Ti2WCo3Al2Ge [Pm] | HSE06 | density of states within about 0.4 eV of the Fermi level 0.461 states/eV per atom
Cs2SnBrI3 [Immm] | PBEsol | mean electron mass 0.14 electron masses
Rb5RhSeO2 [P4/mmm], neutral vacancy on the rubidium sublattice (13-fold site), 36-atom supercell, referenced to the pure elements | r2SCAN | defect formation energy 1.87 eV
Nb4SbSe8 [F-43m] | PBEsol+DMFT | largest lasting moment of a d shell in the paramagnet 0.320 μB | largest instantaneous moment of a d shell 1.721 μB | mass enhancement of the quasiparticles 1.215
MgCu5 [C2/m] | WC (remark: doubtful: it includes the strain energy of another functional's geometry) | energy of formation -0.01 eV per atom
Sn2Si3C2Ge3 [C2], indium incorporated on the tin sublattice, 1 of 6 replaced | HSE06 | theoretical widest gap near the Fermi level 0.312 eV | theoretical gap between filled and empty levels 0.000 eV
TiMo2NbC4 [C2/m] | PET-OMAD-S (machine-learned potential) | energy of formation -0.41 eV per atom
Ti6Ir5 [Cmmm] | HLE17 | density of states within about 0.4 eV of the Fermi level 1.144 states/eV per atom
Pd5AuAl6 [P2/m] | r2SCAN | lattice constant a 4.341 Å | lattice constant b 6.133 Å | lattice constant c 6.872 Å
RbCu4Se3 [P4/mmm], Zn substituting for Cu, 1 in 16 | HSE06 | substitution energy -1.01 eV
InGa3Al2P6 [C222], lead incorporated on the aluminum sublattice, 1 of 4 replaced | r2SCAN | theoretical widest gap near the Fermi level 0.733 eV | theoretical gap between filled and empty levels 0.000 eV
Ba2Cd [I4/mmm], (110) face, 17.8 Å thick film | r2SCAN | density of states within about 0.2 eV of the Fermi level 1.040 states/eV per atom